Computed values

According to AM05, CO$_2$ (P6$_2$22, no. 180) has an electron effective mass of 1.16 m_0. According to DFT (r2SCAN), ordered Hf$_{0.75}$Zr$_{0.25}$O$_2$ (P-4m2, no. 115) has an electron effective mass of 1.07 m_0. According to DFT-PBE, ScInSi$_2$O$_7$ (C2, no. 5) has an electron effective mass of 0.54 m_0. According to LDA+SOC, rock-salt NaBr (Fm-3m) has an electron effective mass of 0.30 m_0. At the GLLB-SC level, Al4AsSb3 (Cm) (+1.5% biaxial strain in the (010) plane, other dimensions held) (remark: doubtful) shows an electron effective mass of 0.14 m_0. According to BLYP, monoclinic LaScTa₂O₈ (Cm) (uniaxial [100] strain of -2%) (remark: doubtful) has an electron effective mass of 1.54 m_0. At the PBE+D3(BJ) level, MgB$_2$F$_8$ (P-3m1, no. 164) shows an electron effective mass of 0.64 m_0. At the PBE+rVV10L level, ordered InSe$_{0.75}$S$_{0.25}$ (P3m1, no. 156) shows an electron effective mass of 0.08 m_0.